[HSE06] Ti_Ga point defect close to the interface of amorphous Al2O3 on amorphous InGaZnO4, 0.5 Å deep in the a-InGaZnO4 layer measured from interface 2, bonded to 5 O (remark: one site in one model; one charge is only metastable; the glass itself may hold the carrier; includes rebonding): ε_vert(0→+1) − E_VBM(a-InGaZnO4) = 2.10 eV, lattice relaxation energy following the vertical 0 → +1 transition = 1.40 eV, ΔQ (+1/0) = 8.7 amu^½ Å
[HSE06] O_i near the a-HfO2/a-InGaZnO4 interface, interface 1, 0.7 Å into a-InGaZnO4, charge +1: bonded to 1 In + 1 O, charge -2: bonded to 1 Ga + 1 In + 1 Zn (remark: one site in one model; a metastable level; the glass itself may hold the carrier; includes a wider rearrangement of the stack; the defect moves or rebonds away from this site; not converged with the cell's size; its depth differs with its charge; this method missed its lab check; includes rebonding): ε_vert(-1→-2) − E_VBM(a-InGaZnO4) = 3.67 eV, lattice relaxation energy following the vertical -1 → -2 transition = 1.74 eV, ε_vert(-2→-1) − E_VBM(a-InGaZnO4) = 0.49 eV, lattice relaxation energy following the vertical -2 → -1 transition = 1.43 eV, ΔQ (-1/-2) = 22.9 amu^½ Å
[HSE06] N_O point defect close to the interface of amorphous SiO2 on amorphous InGaZnO4, 0.8 Å from interface 1 in a-InGaZnO4, coordinated by 1 Ga, 1 In and 1 Si (remark: one site in one model; a metastable level; the glass itself may hold the carrier; includes a wider rearrangement of the stack; not converged with the cell's size; this method missed its lab check; includes rebonding): ε_vert(+2→+3) − E_VBM(a-InGaZnO4) = 0.44 eV, lattice relaxation energy following the vertical +2 → +3 transition = 2.07 eV, ΔQ (+3/+2) = 14.0 amu^½ Å